Simulation summary

aqueous cleavage of the Si-C bond of Si(OH)3-CH2SiH3 (a cluster model of SiC or SiCO) by water (helped by ethylenediamine), associative pathway, 3 additional explicit waters, etchant concentration 1 mol/L | ωB97M-V/SMD//B3LYP-D4 (remark: this method missed its lab check) | gas-phase electronic energy component of the Gibbs free energy of activation at 25 °C: 53.2 kJ mol⁻¹ | continuum solvation correction ΔΔG_solv to the free-energy barrier at 25 °C: -1.6 kJ mol⁻¹ | zero-point correction to the Gibbs free energy barrier at 25 °C: 10.5 kJ mol⁻¹ | thermal enthalpy contribution to the Gibbs free energy of activation at 25 °C: -2.3 kJ mol⁻¹ | -TΔS term in the Gibbs free energy barrier at 25 °C: 58.0 kJ mol⁻¹
the reaction cyclo[C(C(CH2)(CH3))CHCHC(CH2)CHCH]* + O* → cyclo[C(C(CH)(CH3))CHCHC(CH2)CHCH]* + OH* on Ru(0001) | optB88-vdW//rev-vdW-DF2 (remark: the same calculation in rev-vdW-DF2 missed its lab check) | Ea relative to separately adsorbed reactants: 1.58 eV
isolated system of one neutral titanium atom and one neutral hafnium atom, different orbitals for different spins, lowest state found | scalar-relativistic r2SCAN | S² expectation value at an internuclear distance of 1.3 Å: 1.00 | S² expectation value at an internuclear distance of 1.4 Å: 1.00 | S² expectation value at an internuclear distance of 1.5 Å: 1.01 | S² expectation value at an internuclear distance of 1.6 Å: 1.01 | S² expectation value at an internuclear distance of 1.8 Å: 2.01 | S² expectation value at an internuclear distance of 2 Å: 2.02
isolated system of one neutral gallium atom and one neutral niobium atom, lowest potential curve found, separated-atom asymptote set to zero | scalar-relativistic CCSD(T) (remark: not checked against measurements) | two-body interaction energy at 0.45 Å separation: 2707.0 eV | two-body interaction energy at 0.5 Å separation: 1997.6 eV | two-body interaction energy at 0.6 Å separation: 1074.6 eV | two-body interaction energy at 0.7 Å separation: 594.3 eV | two-body interaction energy at 0.8 Å separation: 351.9 eV | two-body interaction energy at 0.9 Å separation: 219.4 eV
a 5-layer stack of BN in Ab Bc Cb Bc Cb stacking, sites lettered from the bottom, anions in capitals | rev-vdW-DF2 with spin-orbit coupling (remark: not checked against measurements) | E_CBM(M) − E_vac (top side): -1.820 eV | projected weight of the lowest-energy conduction band state on layer 1 from the bottom: 5 % | projected weight of the lowest-energy conduction band state on layer 2 from the bottom: 22 % | projected weight of the lowest-energy conduction band state on layer 3 from the bottom: 40 % | projected weight of the lowest-energy conduction band state on layer 4 from the bottom: 26 % | projected weight of the lowest-energy conduction band state on layer 5 from the bottom: 6 %
perovskite-type CaZrO3, Cc phase under +3% (001) epitaxial strain | r2SCAN+rVV10 (remark: not checked against measurements) | effective number of neighbours coordinating zirconium: 5.8 | maximum atomic displacement of Zr relative to its ideal position: 0.22 Å | maximum atomic displacement of O relative to its ideal position: 0.60 Å
lone manganese adatom on suspended monolayer graphene with a single C vacancy whose 3 bordering atoms are all nitrogen substitutionals, at the relaxed adatom position | r2SCAN+rVV10 | Mn Bader charge: 0.88 e | Mn magnetic moment (Hirshfeld): 5.21 μB | net magnetic moment (spin): 5.74 μB | shortest Mn–N distance d_min: 2.06 Å
wurtzite Zn0.67Mg0.33O with Hf on 2.08% of the cation sites and compensating vacancies on 2.08% of the cation sites, stress-free, one quasi-random Zn30Mg16HfO48 cell | GGA-PBEsol (remark: the same calculation in r2SCAN+rVV10 missed its lab check) | εxx^∞ (x ⊥ c): 4.06 | ε∞ parallel to c: 4.16